Calculated properties

We ran LAK on r2SCAN geometries on an O atom (bonded to 2 In and 2 Zn; 3.01 Å from the defect) at an O vacancy with one H 2.3 Å away (charge -1; as H on metal; the missing O was bonded to 1 In and 3 Zn; the metals nearest to the vacant site are In at 1.9 Å, Zn at 2.0 Å, Zn at 2.2 Å, Zn at 2.2 Å and In at 3.0 Å) in amorphous In-Zn-O with In:Zn = 1:1 (remark: such values missed their lab check; a learned potential made the glass; it may ionize in a larger cell; metals trap two of the electrons, and in HSE06 such forms are almost never as stable as charge +1) and found that its C_Q (e²qQ/h) of ¹⁷O is 1.89 MHz. When an O atom (bonded to 3 Ga and 1 Zn; 3.32 Å from the defect) at an O vacancy (charge +2; the missing O was bonded to 2 Ga and 1 Zn; nearest metals Zn at 1.8 Å, Ga at 2.0 Å, Ga at 2.4 Å, Ga at 3.0 Å and Zn at 3.2 Å) in amorphous Ga-Zn-O with Ga:Zn = 1:1 is calculated with HSE06 on r2SCAN geometries (remark: such values missed their lab check; a learned potential made the glass), the C_Q (e²qQ/h) of ¹⁷O is 3.03 MHz. We ran HSE06 on r2SCAN geometries on an O atom (bonded to 3 In and 1 Zn; 2.61 Å from the defect) at an O vacancy holding two H (charge 0; as one H on metal and a hydroxyl; the missing O was bonded to 3 In; nearest metals In at 2.0 Å, In at 2.2 Å, In at 2.3 Å, Zn at 3.0 Å and In at 3.2 Å) in amorphous InGaZnO4 (remark: such values missed their lab check; a learned potential made the glass; includes a lasting rearrangement of the glass) and found that its C_Q (e²qQ/h) of ¹⁷O is 1.76 MHz. When an O atom (bonded to 2 In and 1 Ga; 3.32 Å from the defect) at an O vacancy (charge 0; the missing O was bonded to 2 In and 1 Ga; nearest metals In at 1.7 Å, In at 1.9 Å, Ga at 2.0 Å, In at 3.6 Å and In at 3.8 Å) in amorphous In-Ga-O with In:Ga = 2:1 is calculated with LAK on r2SCAN geometries (remark: such values missed their lab check; a learned potential made the glass), the C_Q (e²qQ/h) of ¹⁷O is 4.46 MHz. We ran r2SCAN meta-GGA on an O atom (bonded to 2 In and 1 Ga; 3.00 Å from the defect) at an O vacancy holding one H (charge +1; as H on metal; the missing O was bonded to 3 In; nearest metals In at 2.0 Å, In at 2.1 Å, In at 2.4 Å, Ga at 3.1 Å and Zn at 3.3 Å) in non-crystalline In–Ga–Zn oxide with [In]:[Ga]:[Zn] = 2:3:1 (remark: such values missed their lab check; a learned potential made the glass) and found that its C_Q (e²qQ/h) of ¹⁷O is 6.37 MHz and its asymmetry ηQ of the quadrupole coupling tensor is 0.17. When an O atom (bonded to 3 Ga and 1 Zn; to 2 Ga and 1 Zn without the defect; 3.33 Å from the defect) at an O vacancy holding one H (charge +1; as H on metal; the missing O was bonded to 1 In, 1 Ga and 1 Zn; nearest metals Ga at 1.9 Å, In at 2.2 Å, Zn at 2.2 Å, Ga at 3.4 Å and Ga at 3.6 Å) in non-crystalline In–Ga–Zn oxide with [In]:[Ga]:[Zn] = 1:4:1 is calculated with HSE06 on r2SCAN geometries (remark: such values missed their lab check; a learned potential made the glass), the C_Q (e²qQ/h) of ¹⁷O is -2.90 MHz. When an O atom (bonded to 4 In; 2.93 Å from the defect) at an O vacancy (charge +2; the missing O was bonded to 1 In and 3 Zn; nearest metals Zn at 1.8 Å, Zn at 2.0 Å, In at 2.7 Å, Zn at 2.7 Å and In at 3.3 Å) in amorphous In-Zn-O with In:Zn = 2:1 is calculated with LAK on r2SCAN geometries (remark: such values missed their lab check; a learned potential made the glass), the C_Q (e²qQ/h) of ¹⁷O is 1.78 MHz. We ran HSE06 on r2SCAN geometries on an O atom (bonded to 1 Ga and 3 Zn; 3.99 Å from the defect) at interstitial H (charge -1; as H on metal; nearest metals Zn at 1.7 Å, Ga at 1.7 Å, Zn at 2.7 Å, Zn at 3.0 Å and Zn at 3.1 Å) in amorphous Ga-Zn-O with Ga:Zn = 1:2 (remark: such values missed their lab check; a learned potential made the glass; usually not the lowest form at this charge) and found that its C_Q (e²qQ/h) of ¹⁷O is 3.24 MHz. When an O atom (bonded to 4 In; 3.54 Å from the defect) at an O vacancy holding one H (charge +1; as H on metal; the missing O was bonded to 4 In; nearest metals In at 2.0 Å, In at 2.3 Å, In at 2.4 Å, In at 2.8 Å and In at 4.0 Å) in amorphous In2O3 is calculated with r2SCAN meta-GGA (remark: such values missed their lab check; a learned potential made the glass), the C_Q (e²qQ/h) of ¹⁷O is 2.19 MHz and the asymmetry ηQ of the quadrupole coupling tensor is 0.42. When an O atom (bonded to 1 In, 1 Ga and 2 Zn; 3.18 Å from the defect) at an O vacancy (charge +2; the missing O was bonded to 1 In and 2 Ga; nearest metals Ga at 2.4 Å, In at 2.5 Å, Ga at 2.5 Å, Zn at 2.9 Å and Zn at 3.3 Å) in non-crystalline In–Ga–Zn oxide with [In]:[Ga]:[Zn] = 1:3:2 is calculated with LAK on r2SCAN geometries (remark: such values missed their lab check; a learned potential made the glass), the C_Q (e²qQ/h) of ¹⁷O is 2.14 MHz. We ran r2SCAN meta-GGA on an O atom (bonded to 1 In and 2 Ga; 2.64 Å from the defect) at an O vacancy with one H 2.6 Å away (charge -1; as H on metal; the missing O was bonded to 2 In and 1 Ga; the metals nearest to the vacant site are Ga at 1.6 Å, In at 1.9 Å, In at 2.0 Å, Ga at 3.6 Å and In at 3.7 Å) in amorphous In-Ga oxide (In:Ga = 1:1) (remark: such values missed their lab check; a learned potential made the glass; metals trap two of the electrons, and in HSE06 such forms are almost never as stable as charge +1) and found that its C_Q (e²qQ/h) of ¹⁷O is 3.22 MHz and its asymmetry ηQ of the quadrupole coupling tensor is 0.26. We ran LAK on r2SCAN geometries on an O atom (bonded to 4 In; to 5 In without the defect; 3.26 Å from the defect) at an O vacancy (charge 0; the missing O was bonded to 3 In and 2 Zn; nearest metals In at 1.5 Å, In at 2.3 Å, In at 2.4 Å, Zn at 2.4 Å and Zn at 2.5 Å) in amorphous In-Ga-Zn oxide (In:Ga:Zn = 4:1:1) (remark: such values missed their lab check; a learned potential made the glass) and found that its C_Q (e²qQ/h) of ¹⁷O is -2.16 MHz. We ran r2SCAN meta-GGA on an O atom (bonded to 2 Ga and 1 Zn; 3.01 Å from the defect) at an O vacancy holding one H (charge -1; as H on metal; the missing O was bonded to 2 Ga and 1 Zn; nearest metals Ga at 1.4 Å, Ga at 1.6 Å, Zn at 1.7 Å, Zn at 3.2 Å and Zn at 3.3 Å) in amorphous Ga-Zn-O with Ga:Zn = 1:5 (remark: such values missed their lab check; a learned potential made the glass; it may ionize in a larger cell; metals trap two of the electrons, and in HSE06 such forms are almost never as stable as charge +1) and found that its C_Q (e²qQ/h) of ¹⁷O is 5.01 MHz and its asymmetry ηQ of the quadrupole coupling tensor is 0.68. When an O atom (bonded to 3 Ga; 3.63 Å from the defect) at interstitial H (charge -1; as a hydroxyl; nearest metals Ga at 2.5 Å, Ga at 2.5 Å, Ga at 2.8 Å, Ga at 2.9 Å and Ga at 3.1 Å) in amorphous Ga2O3 is calculated with HSE06 on r2SCAN geometries (remark: such values missed their lab check; a learned potential made the glass; metals trap two of the electrons), the C_Q (e²qQ/h) of ¹⁷O is 5.75 MHz. When an O atom (bonded to 2 In and 2 Zn; 2.74 Å from the defect) at an O vacancy holding one H (charge +1; as H on metal; the missing O was bonded to 3 In and 1 Zn; nearest metals Zn at 2.0 Å, In at 2.3 Å, In at 2.4 Å, In at 2.8 Å and In at 2.8 Å) in non-crystalline In–Ga–Zn oxide with [In]:[Ga]:[Zn] = 5:1:6 is calculated with LAK on r2SCAN geometries (remark: such values missed their lab check; a learned potential made the glass), the C_Q (e²qQ/h) of ¹⁷O is 2.15 MHz. We ran HSE06 on r2SCAN geometries on an O atom (bonded to 4 Zn; 2.66 Å from the defect) at interstitial H (charge -1; as H on metal; nearest metals In at 1.8 Å, In at 2.1 Å, Zn at 2.2 Å, Zn at 2.4 Å and Zn at 3.2 Å) in non-crystalline In–Ga–Zn oxide with [In]:[Ga]:[Zn] = 1:1:4 (remark: such values missed their lab check; a learned potential made the glass; usually not the lowest form at this charge) and found that its C_Q (e²qQ/h) of ¹⁷O is 1.54 MHz. We ran r2SCAN meta-GGA on an O atom (bonded to 1 In and 2 Ga; 3.95 Å from the defect) at an O vacancy holding two H (charge +2; as one H on metal and a hydroxyl; the missing O was bonded to 1 In and 2 Ga; nearest metals Ga at 1.9 Å, Ga at 2.2 Å, In at 2.8 Å, In at 3.4 Å and In at 3.5 Å) in non-crystalline In–Ga–Zn oxide with [In]:[Ga]:[Zn] = 3:1:1 (remark: such values missed their lab check; a learned potential made the glass) and found that its C_Q (e²qQ/h) of ¹⁷O is 3.95 MHz and its asymmetry ηQ of the quadrupole coupling tensor is 0.86. We ran LAK on r2SCAN geometries on an O atom (bonded to 1 Ga and 2 Zn; to 2 Ga and 2 Zn without the defect; 2.65 Å from the defect) at an O vacancy (charge +2; the missing O was bonded to 3 Ga and 1 Zn; nearest metals Ga at 1.9 Å, Ga at 2.3 Å, Zn at 2.5 Å, Ga at 2.8 Å and Ga at 3.0 Å) in amorphous Ga-Zn oxide (Ga:Zn = 5:1) (remark: such values missed their lab check; a learned potential made the glass; includes a lasting rearrangement of the glass) and found that its C_Q (e²qQ/h) of ¹⁷O is 5.11 MHz. When an O atom (bonded to 2 In and 1 Ga; 2.18 Å from the defect) at an O vacancy with one H 4.3 Å away (charge +1; as H on metal; the missing O was bonded to 1 In and 2 Ga; the metals nearest to the vacant site are Ga at 1.9 Å, In at 2.0 Å, Ga at 2.3 Å, In at 2.9 Å and Ga at 3.5 Å) in amorphous In-Ga-O with In:Ga = 1:2 is calculated with r2SCAN meta-GGA (remark: such values missed their lab check; a learned potential made the glass), the C_Q (e²qQ/h) of ¹⁷O is 5.46 MHz and the asymmetry ηQ of the quadrupole coupling tensor is 0.55. When an O atom (bonded to 1 In and 3 Zn; 3.83 Å from the defect) at interstitial H (charge -1; as a hydroxyl; nearest metals Zn at 2.4 Å, Zn at 2.5 Å, Zn at 2.5 Å, Ga at 2.5 Å and Zn at 2.9 Å) in non-crystalline In–Ga–Zn oxide with [In]:[Ga]:[Zn] = 1:1:2 is calculated with HSE06 on r2SCAN geometries (remark: such values missed their lab check; a learned potential made the glass; it may ionize in a larger cell; metals trap two of the electrons, and in HSE06 such forms are almost never as stable as charge +1), the C_Q (e²qQ/h) of ¹⁷O is 2.55 MHz. When an O atom (bonded to 2 Ga and 1 Zn; 3.40 Å from the defect) at an O vacancy holding one H (charge +1; as H on metal; the missing O was bonded to 2 Ga and 1 Zn; nearest metals Ga at 1.7 Å, Zn at 1.8 Å, Ga at 3.0 Å, Zn at 3.3 Å and Ga at 3.5 Å) in amorphous Ga-Zn-O with Ga:Zn = 2:1 is calculated with r2SCAN meta-GGA (remark: such values missed their lab check; a learned potential made the glass), the C_Q (e²qQ/h) of ¹⁷O is 5.59 MHz and the asymmetry ηQ of the quadrupole coupling tensor is 0.81. We ran HSE06 on r2SCAN geometries on an O atom (bonded to 3 In and 1 Ga; 3.68 Å from the defect) at interstitial H (charge -1; as a hydroxyl; nearest metals Ga at 2.4 Å, In at 2.8 Å, In at 3.0 Å, In at 3.2 Å and Ga at 3.2 Å) in non-crystalline In–Ga–Zn oxide with [In]:[Ga]:[Zn] = 3:2:1 (remark: such values missed their lab check; a learned potential made the glass; it may ionize in a larger cell; metals trap two of the electrons, and in HSE06 such forms are almost never as stable as charge +1; includes a lasting rearrangement of the glass) and found that its C_Q (e²qQ/h) of ¹⁷O is 2.44 MHz. We ran HSE06 on r2SCAN geometries on an O atom (bonded to 2 Ga and 1 Zn; to 2 Ga and 2 Zn without the defect; 2.47 Å from the defect) at an O vacancy (charge 0; the missing O was bonded to 1 Ga and 3 Zn; nearest metals Ga at 1.6 Å, Zn at 1.6 Å, Zn at 2.1 Å, Zn at 2.4 Å and Ga at 3.4 Å) in non-crystalline In–Ga–Zn oxide with [In]:[Ga]:[Zn] = 1:3:6 (remark: such values missed their lab check; a learned potential made the glass; the sign means little, as η is near 1) and found that its C_Q (e²qQ/h) of ¹⁷O is -3.50 MHz. We ran r2SCAN meta-GGA on an O atom (bonded to 4 In; 3.31 Å from the defect) at interstitial H (charge +1; as a hydroxyl; nearest metals In at 2.5 Å, In at 2.6 Å, Zn at 2.6 Å, In at 2.7 Å and Zn at 2.7 Å) in non-crystalline In–Ga–Zn oxide with [In]:[Ga]:[Zn] = 5:1:3 (remark: such values missed their lab check; a learned potential made the glass) and found that its C_Q (e²qQ/h) of ¹⁷O is -1.59 MHz and its asymmetry ηQ of the quadrupole coupling tensor is 0.47.